Relaxed structures from a DFT study of the Si vacancy at the C core of the 90° Shockley partial in SiC (F-43m)

They can include metastable forms and reference structures, such as a clean host or a free molecule. Learned potentials proposed many of the starting structures, and made any amorphous part.

The defect in the dipole's cell (C288Si287, charge -2), relaxed in r2SCAN:
575
Lattice="15.0888 -15.1411 0.0158 16.9147 15.1411 -0.0209 0 0 12.3218" pbc="T T T"
Si 17.459 -12.286 0.013
C 17.397 -10.397 0.01
Si 13.833 -9.788 0.009
C 8.443 -7.903 0.007
C 13.824 -7.889 0.007
C 19.137 -7.866 0.008
Si 15.609 -7.255 0.01
Si 20.905 -7.244 0.009
C 15.649 -5.363 0.012
C 20.92 -5.38 0.015
Si 22.687 -4.774 0.033
Si 6.605 -4.706 0.008
Si 12.09 -4.722 0.004
Si 17.441 -4.727 0.014
C 22.711 -2.92 0.03
C 27.85 -2.9 0.003
C 6.531 -2.81 0.006
C 12.195 -2.828 0.006
C 17.549 -2.84 0.015
Si 2.881 -2.199 0.011
Si 14.036 -2.198 0.012
Si 19.358 -2.209 0.011
C 2.629 -0.31 0.033
C 14.291 -0.314 0.014
Si 0.819 0.318 0.005
Si 16.097 0.323 0.009
Si 6.056 0.362 0.019
C 16.269 2.213 0.006
C 11.068 2.351 -0.001
Si 18.074 2.841 0.001
Si 12.82 2.905 0.007
C 18.148 4.733 0
C 23.543 4.665 -0.009
C 12.864 4.77 0.011
Si 19.948 5.349 -0.003
Si 25.348 5.295 -0.01
Si 9.344 5.406 -0.005
Si 14.627 5.384 0.006
C 19.966 7.249 -0.004
C 9.339 7.263 0.008
C 14.637 7.258 0.008
Si 11.103 7.88 0.025
Si 16.401 7.892 0
Si 21.758 7.874 -0.004
C 11.08 9.742 0.048
C 16.369 9.776 -0.004
C 21.736 9.78 -0.009
Si 12.827 10.383 0.008
Si 18.131 10.409 -0.009
C 18.041 12.297 -0.015
Si 14.473 12.921 -0.019
Si 24.43 -2.25 0.131
Si 10.91 0.505 0.146
C 24.462 -0.362 0.263
C 23.759 0.352 1.193
Si 8.813 0.509 1.171
C 13.056 -12.944 1.543
Si 14.812 -12.304 1.55
C 14.741 -10.41 1.548
C 20.036 -10.357 1.535
Si 11.115 -9.849 1.543
Si 16.508 -9.77 1.55
C 11.123 -7.913 1.542
C 16.497 -7.88 1.55
C 21.783 -7.859 1.547
Si 7.546 -7.256 1.55
Si 12.925 -7.269 1.548
C 12.965 -5.362 1.55
C 7.552 -5.313 1.543
Si 9.368 -4.674 1.508
C 9.411 -2.74 1.451
Si 11.338 -2.155 1.531
C 26.919 -0.45 1.492
C 16.946 -0.315 1.542
Si 18.793 0.309 1.527
Si 30.181 0.296 1.523
C 24.246 1.883 1.502
C 3.266 2.231 1.535
C 13.641 2.222 1.547
C 18.951 2.199 1.532
C 8.447 2.325 1.471
Si 26.252 2.58 1.514
Si 20.786 2.79 1.529
Si 4.985 2.911 1.52
Si 15.42 2.852 1.546
Si 10.198 2.956 1.53
C 26.221 4.592 1.519
C 15.491 4.739 1.545
C 20.84 4.701 1.531
C 10.218 4.806 1.544
Si 22.655 5.295 1.539
Si 6.701 5.422 1.515
Si 11.987 5.395 1.548
Si 17.273 5.368 1.541
C 22.668 7.231 1.535
C 17.291 7.259 1.54
Si 13.749 7.885 1.547
Si 19.072 7.888 1.535
C 13.718 9.755 1.546
C 19.045 9.785 1.533
Si 15.464 10.404 1.536
Si 20.825 10.423 1.531
C 15.38 12.284 1.526
Si 17.115 12.931 1.524
C 16.909 14.821 1.52
Si 18.27 -7.237 1.551
Si 23.551 -7.249 1.563
C 18.307 -5.354 1.554
C 23.548 -5.394 1.575
Si 25.295 -4.75 1.614
Si 14.775 -4.732 1.553
Si 20.09 -4.72 1.558
C 3.833 -2.818 1.554
C 14.883 -2.838 1.556
C 20.188 -2.832 1.559
Si 16.709 -2.2 1.554
Si 21.988 -2.205 1.581
Si 26.995 -2.233 1.561
Si 5.616 -2.149 1.568
C 5.346 -0.258 1.616
C 11.752 -0.3 1.594
C 22.341 -0.276 1.554
Si 3.488 0.343 1.566
Si 13.496 0.329 1.566
C 11.988 7.257 1.558
C 25.273 -2.886 1.663
C 9.09 -0.279 2.896
Si 8.601 -2.11 3.022
Si 27.521 0.231 3.015
Si 7.579 2.958 3.019
C 7.582 4.813 3.048
C 15.722 -12.927 3.091
Si 17.468 -12.284 3.095
C 12.051 -10.437 3.083
C 17.403 -10.395 3.089
Si 13.83 -9.791 3.086
Si 19.157 -9.745 3.085
C 8.44 -7.921 3.083
C 13.824 -7.893 3.086
C 19.146 -7.867 3.089
Si 10.23 -7.259 3.077
Si 15.61 -7.256 3.089
Si 20.913 -7.232 3.089
C 15.651 -5.365 3.09
C 20.936 -5.363 3.1
C 10.255 -5.32 3.069
Si 6.655 -4.652 3.088
Si 12.078 -4.715 3.088
Si 17.442 -4.725 3.093
Si 22.708 -4.739 3.116
C 22.754 -2.875 3.135
C 27.868 -2.912 3.106
C 12.163 -2.812 3.099
C 17.55 -2.84 3.092
C 6.651 -2.678 3.09
Si 2.874 -2.201 3.088
Si 14.024 -2.193 3.096
Si 19.358 -2.203 3.1
C 2.638 -0.308 3.09
C 14.29 -0.308 3.117
C 19.605 -0.328 3.072
C 29.393 -0.334 3.083
Si 0.833 0.319 3.077
Si 10.861 0.348 3.095
Si 16.103 0.323 3.092
Si 21.473 0.278 3.133
C 27.264 2.131 3.058
C 11.011 2.241 3.064
C 16.276 2.213 3.083
C 21.632 2.165 3.098
C 5.825 2.356 3.071
Si 23.499 2.625 3.088
Si 18.081 2.838 3.076
Si 29.031 2.799 3.059
Si 12.786 2.86 3.08
C 23.55 4.601 3.072
C 12.843 4.741 3.086
C 18.154 4.734 3.076
Si 19.955 5.35 3.072
Si 25.343 5.264 3.061
Si 9.343 5.419 3.078
Si 14.617 5.368 3.084
C 14.629 7.247 3.085
C 9.34 7.272 3.087
C 19.976 7.258 3.072
Si 11.106 7.88 3.097
Si 16.396 7.885 3.08
Si 21.774 7.885 3.071
C 11.09 9.734 3.115
C 16.364 9.771 3.077
C 21.767 9.816 3.069
Si 12.835 10.376 3.094
Si 18.127 10.406 3.072
C 18.036 12.294 3.066
Si 14.481 12.923 3.071
Si 6.019 0.504 3.217
Si 24.482 -2.158 3.265
Si 8.109 0.514 4.253
C 13.052 -12.941 4.629
Si 14.812 -12.303 4.631
C 14.739 -10.41 4.628
C 20.034 -10.356 4.634
Si 11.132 -9.819 4.62
Si 16.506 -9.771 4.629
C 11.132 -7.898 4.618
C 16.494 -7.883 4.629
C 21.782 -7.864 4.628
Si 7.545 -7.262 4.622
Si 12.929 -7.263 4.624
Si 23.549 -7.256 4.641
Si 18.266 -7.241 4.629
C 12.968 -5.362 4.623
C 18.297 -5.364 4.634
C 7.551 -5.32 4.625
Si 9.364 -4.678 4.62
Si 14.774 -4.733 4.628
Si 20.076 -4.731 4.639
C 20.159 -2.866 4.647
C 3.816 -2.838 4.622
C 14.883 -2.844 4.629
C 9.403 -2.744 4.619
Si 26.995 -2.279 4.641
Si 5.581 -2.151 4.627
Si 16.701 -2.203 4.628
C 26.758 -0.412 4.558
C 16.932 -0.319 4.623
Si 3.428 0.334 4.65
Si 18.747 0.312 4.612
Si 30.203 0.304 4.608
C 24.505 1.986 4.614
C 3.26 2.23 4.625
C 13.629 2.223 4.625
C 18.933 2.205 4.62
C 8.438 2.326 4.553
Si 26.309 2.71 4.595
Si 15.418 2.847 4.621
Si 20.76 2.813 4.622
Si 4.981 2.915 4.623
Si 10.193 2.91 4.602
C 15.488 4.736 4.623
C 20.831 4.715 4.616
C 26.258 4.65 4.604
C 10.214 4.776 4.612
Si 22.653 5.287 4.607
Si 6.701 5.416 4.598
Si 11.981 5.383 4.626
Si 17.272 5.364 4.618
C 11.985 7.248 4.634
C 22.668 7.225 4.607
C 17.289 7.255 4.618
Si 13.749 7.874 4.628
Si 19.07 7.882 4.613
C 13.723 9.74 4.63
C 19.041 9.776 4.61
Si 15.467 10.397 4.62
Si 20.82 10.413 4.607
C 15.388 12.28 4.614
Si 17.123 12.93 4.61
C 16.935 14.822 4.61
C 23.551 -5.404 4.654
Si 25.309 -4.801 4.68
C 25.305 -2.973 4.743
Si 11.293 -2.159 4.654
Si 21.945 -2.215 4.67
C 22.197 -0.407 4.66
C 5.173 -0.285 4.683
C 11.569 -0.271 4.699
Si 24.829 0.004 4.742
Si 13.432 0.34 4.652
C 7.832 -0.286 5.961
C 10.27 -5.341 6.148
Si 8.323 -2.143 6.093
C 29.365 -0.344 6.142
Si 27.534 0.243 6.078
Si 21.384 0.269 6.113
C 27.256 2.138 6.147
C 5.877 2.258 6.147
Si 23.515 2.671 6.149
Si 29.033 2.811 6.146
Si 7.589 2.94 6.105
C 23.547 4.63 6.144
C 7.579 4.796 6.132
Si 25.344 5.29 6.14
Si 21.76 7.867 6.148
C 21.737 9.776 6.147
C 15.72 -12.927 6.175
Si 17.463 -12.284 6.175
C 12.049 -10.428 6.165
C 17.399 -10.396 6.17
Si 13.831 -9.788 6.167
Si 19.15 -9.737 6.167
C 8.44 -7.907 6.164
C 13.821 -7.89 6.167
C 19.139 -7.865 6.17
Si 10.236 -7.261 6.157
Si 15.606 -7.256 6.169
Si 20.908 -7.242 6.169
C 15.642 -5.366 6.171
C 20.928 -5.376 6.179
Si 22.702 -4.773 6.194
Si 6.605 -4.708 6.165
Si 12.088 -4.724 6.163
Si 17.432 -4.729 6.171
C 22.756 -2.909 6.212
C 27.867 -2.927 6.183
C 6.531 -2.812 6.165
C 12.191 -2.829 6.164
C 17.527 -2.845 6.174
Si 2.885 -2.2 6.174
Si 14.031 -2.2 6.168
Si 19.325 -2.206 6.169
C 2.639 -0.311 6.202
C 14.285 -0.315 6.169
C 19.533 -0.325 6.164
Si 0.836 0.319 6.179
Si 16.087 0.321 6.159
Si 6.058 0.361 6.179
C 16.267 2.21 6.164
C 21.636 2.165 6.153
C 11.068 2.35 6.157
Si 18.07 2.839 6.16
Si 12.82 2.904 6.165
C 18.147 4.733 6.16
C 12.863 4.77 6.168
Si 9.344 5.398 6.151
Si 14.627 5.381 6.166
Si 19.947 5.351 6.156
C 19.966 7.25 6.154
C 9.34 7.251 6.161
C 14.636 7.255 6.169
Si 11.106 7.861 6.181
Si 16.401 7.888 6.161
C 11.088 9.714 6.208
C 16.369 9.771 6.16
Si 12.834 10.355 6.171
Si 18.132 10.406 6.153
C 18.045 12.293 6.151
Si 14.482 12.907 6.153
Si 24.526 -2.35 6.329
Si 10.912 0.503 6.304
C 25.012 -0.547 6.703
Si 8.814 0.507 7.331
C 26.562 -0.508 7.473
C 9.411 -2.738 7.611
C 8.447 2.321 7.631
C 13.055 -12.941 7.702
Si 14.814 -12.302 7.71
C 14.739 -10.41 7.708
C 20.033 -10.365 7.695
Si 11.125 -9.82 7.704
Si 16.505 -9.773 7.709
C 11.128 -7.897 7.703
C 16.491 -7.886 7.709
C 21.776 -7.879 7.705
Si 12.927 -7.262 7.708
Si 23.547 -7.287 7.717
Si 7.546 -7.25 7.705
Si 18.261 -7.247 7.71
C 12.963 -5.358 7.71
C 18.289 -5.368 7.712
C 23.543 -5.447 7.728
C 7.553 -5.309 7.701
Si 9.368 -4.671 7.667
Si 14.769 -4.732 7.712
Si 20.066 -4.745 7.715
C 20.138 -2.867 7.713
C 3.837 -2.821 7.715
C 14.869 -2.839 7.717
Si 21.914 -2.265 7.722
Si 26.963 -2.333 7.715
Si 5.619 -2.15 7.729
Si 11.338 -2.155 7.691
Si 16.686 -2.203 7.712
C 22.106 -0.381 7.666
C 16.895 -0.316 7.713
Si 3.497 0.342 7.729
Si 13.496 0.328 7.727
Si 18.708 0.316 7.694
Si 30.175 0.304 7.677
C 3.269 2.228 7.697
C 13.639 2.221 7.707
C 18.934 2.206 7.702
Si 26.258 2.7 7.682
Si 15.418 2.849 7.707
Si 20.773 2.811 7.695
Si 4.986 2.907 7.681
Si 10.198 2.952 7.69
C 26.238 4.649 7.683
C 15.49 4.737 7.706
C 20.835 4.715 7.697
C 10.217 4.8 7.704
Si 22.653 5.303 7.691
Si 6.697 5.409 7.674
Si 11.987 5.388 7.71
Si 17.272 5.367 7.701
C 11.988 7.248 7.723
C 22.669 7.235 7.688
C 17.291 7.258 7.701
Si 13.748 7.877 7.712
Si 19.072 7.888 7.695
C 13.718 9.748 7.717
C 19.047 9.783 7.694
Si 15.466 10.395 7.701
Si 20.828 10.421 7.689
C 15.383 12.277 7.694
Si 17.117 12.928 7.689
C 16.901 14.819 7.685
Si 25.296 -4.842 7.788
C 5.353 -0.26 7.778
C 11.753 -0.3 7.755
C 24.366 2.083 7.751
C 25.271 -3.015 7.873
Si 23.879 0.208 7.943
C 9.091 -0.279 9.057
Si 27.399 0.25 9.129
C 15.722 -12.928 9.248
C 12.05 -10.43 9.242
C 17.397 -10.402 9.25
Si 13.832 -9.79 9.246
Si 19.15 -9.757 9.246
C 8.442 -7.894 9.245
C 13.823 -7.892 9.247
C 19.132 -7.886 9.249
Si 15.607 -7.258 9.249
Si 20.896 -7.266 9.248
Si 10.236 -7.242 9.24
C 10.258 -5.31 9.231
Si 6.657 -4.65 9.249
Si 2.876 -2.203 9.249
Si 19.319 -2.217 9.249
Si 8.603 -2.109 9.184
C 2.64 -0.31 9.248
C 19.523 -0.33 9.239
C 29.287 -0.341 9.175
Si 0.835 0.319 9.232
Si 21.326 0.267 9.196
C 11.011 2.24 9.227
C 16.269 2.213 9.249
C 21.641 2.161 9.248
C 27.243 2.154 9.201
C 5.825 2.353 9.233
Si 18.071 2.844 9.242
Si 29.031 2.807 9.212
Si 12.786 2.858 9.244
Si 7.579 2.952 9.181
C 12.843 4.739 9.25
C 18.151 4.738 9.241
C 7.58 4.806 9.209
Si 25.35 5.313 9.227
Si 9.342 5.408 9.241
Si 14.616 5.366 9.247
Si 19.951 5.36 9.236
C 14.629 7.245 9.25
C 19.976 7.264 9.234
Si 16.397 7.883 9.242
Si 21.774 7.892 9.23
C 16.366 9.768 9.239
C 21.768 9.819 9.228
Si 18.129 10.404 9.233
C 18.038 12.292 9.227
Si 14.466 12.915 9.223
Si 17.467 -12.287 9.254
C 15.643 -5.368 9.25
C 20.901 -5.412 9.254
Si 22.67 -4.837 9.259
Si 12.08 -4.709 9.25
Si 17.43 -4.732 9.251
C 22.671 -3.016 9.254
C 27.846 -2.899 9.27
C 12.162 -2.809 9.263
C 17.527 -2.846 9.251
C 6.653 -2.677 9.252
Si 14.021 -2.192 9.262
C 14.281 -0.308 9.288
Si 10.862 0.348 9.258
Si 16.087 0.325 9.268
Si 23.525 2.752 9.282
C 23.54 4.677 9.252
C 9.338 7.258 9.251
Si 11.107 7.858 9.271
C 11.09 9.707 9.301
Si 12.827 10.367 9.262
Si 24.355 -2.336 9.399
Si 6.022 0.502 9.38
C 23.848 -0.501 9.772
Si 8.11 0.513 10.417
C 22.309 -0.5 10.564
C 26.734 -0.375 10.723
Si 30.166 0.304 10.731
C 8.439 2.325 10.716
C 16.911 14.823 10.741
C 13.045 -12.942 10.773
Si 14.809 -12.306 10.786
C 14.736 -10.412 10.788
C 20.031 -10.36 10.796
Si 11.149 -9.793 10.783
Si 16.503 -9.775 10.79
C 11.142 -7.88 10.779
C 16.489 -7.888 10.79
C 21.778 -7.873 10.789
Si 12.935 -7.255 10.786
Si 18.259 -7.251 10.789
Si 23.547 -7.268 10.806
Si 7.545 -7.249 10.789
C 12.973 -5.356 10.786
C 18.286 -5.373 10.792
C 23.54 -5.418 10.815
C 7.553 -5.312 10.79
Si 20.061 -4.758 10.792
Si 9.366 -4.673 10.783
Si 14.777 -4.731 10.792
C 20.129 -2.886 10.789
C 3.817 -2.838 10.783
C 14.886 -2.841 10.795
C 9.404 -2.741 10.782
Si 21.905 -2.323 10.776
Si 26.948 -2.257 10.804
Si 5.582 -2.15 10.789
Si 11.294 -2.157 10.818
Si 16.703 -2.202 10.797
C 5.173 -0.285 10.845
C 16.935 -0.317 10.8
Si 3.427 0.333 10.809
Si 13.429 0.341 10.821
Si 18.746 0.316 10.789
C 3.259 2.228 10.785
C 13.628 2.224 10.79
C 18.931 2.208 10.781
C 24.551 2.169 10.809
Si 15.415 2.849 10.787
Si 20.757 2.818 10.769
Si 26.342 2.801 10.769
Si 4.98 2.912 10.784
Si 10.193 2.91 10.766
C 15.488 4.736 10.787
C 20.83 4.721 10.775
C 26.282 4.706 10.763
C 10.214 4.776 10.778
Si 22.644 5.327 10.781
Si 6.699 5.409 10.76
Si 11.982 5.381 10.793
Si 17.271 5.366 10.782
C 11.986 7.245 10.806
C 22.664 7.249 10.775
C 17.29 7.256 10.781
Si 13.748 7.877 10.792
Si 19.071 7.885 10.777
C 13.72 9.747 10.793
C 19.042 9.778 10.772
Si 15.465 10.4 10.778
Si 20.821 10.413 10.77
C 15.381 12.285 10.764
Si 17.117 12.931 10.762
Si 25.293 -4.794 10.851
C 25.254 -2.937 10.897
C 11.567 -0.269 10.864
Si 24.975 0.299 10.971
C 7.831 -0.285 12.125
Si 21.56 0.269 12.237
C 15.714 -12.929 12.331
C 12.054 -10.429 12.324
Si 19.148 -9.738 12.328
Si 10.239 -7.259 12.322
C 10.272 -5.339 12.311
Si 8.322 -2.142 12.257
C 19.655 -0.333 12.289
C 29.396 -0.335 12.271
Si 27.559 0.238 12.306
C 27.272 2.14 12.292
C 21.661 2.166 12.271
C 5.877 2.26 12.309
Si 23.511 2.732 12.303
Si 29.039 2.807 12.307
Si 7.588 2.943 12.268
C 7.58 4.801 12.296
